At the r²SCAN level, the (110) surface of Mg2CrRh5B2 (P4/mbm) (ending in half a plane of Cr over MgRh2) shows an on-site magnetic moment μ of the outermost Cr atoms of 3.69 Bohr magnetons.
At the r²SCAN+rVV10 level, a (011)-oriented surface of MnPS3 (C2/m, #12) (terminated by half a layer of S over half a layer of S, MnP, half a layer of S and 2 S, from the bulk band edges) shows a valence band maximum below the vacuum level of 5.9 eV.
At the DD-RSH-CAM level, a vacant S site (Va_S) in La3CuSiS7 (P63, #173) (Wyckoff site 6c, atomic coordinates 0.12, 0.59, 0.28) (remark: further charges may be stable) shows a trap level Et − Ev (2+/0) of 1.74 eV and a trap depth Ec − Et (2+/0) of 1.31 eV.
According to r²SCAN+rVV10 with HSE06 band edges, Se on the Ge site (Se_Ge) in ordered GeTe0.5Se0.5 (Pm, #6) (Wyckoff site 1b, x = 0.46, y = 0.5, z = 0.47, growth conditions minimizing the defect formation energy) (remark: further charges may be stable) has a charge-state 0 formation energy (EF at the VB maximum) of 0.85 eV.
At the HSE level, S on the Tl site (S_Tl) in TlNdS2 (R-3m, #166) (remark: 4f levels left out) shows a trap level Et − Ev (0/1−) of 0.00 eV and a trap depth Ec − Et (0/1−) of 2.16 eV.
According to r²SCAN+rVV10, the (0001) surface of 4H-NbSe2 (P-6m2) (ending in Se over Nb, Se, Se, Nb, Se and Se) has a surface energy γ̄ (mean of top and bottom surfaces) of 0.19 J m⁻², an energy per unit area to cleave the crystal of 23.7 meV/Å² and a mean surface stress (fxx + fyy)/2 (tension positive) of 0.0 N/m.
According to HSE, Sc on Hf's site next to Sr on Hf's site in HfZrO4 (Pc) (an ordered alloy) has a trap level Et − Ev (0/1−) of 0.86 eV, a trap depth Ec − Et (0/1−) of 4.72 eV, a trap level Et − Ev (1−/3−) of 1.60 eV and a trap depth Ec − Et (1−/3−) of 3.98 eV.
At the r²SCAN level, a (001)-oriented surface of BaAl4 (I4/mmm, #139) (terminated by half a layer of Ba over Al) shows a vacuum work function of 2.2 eV.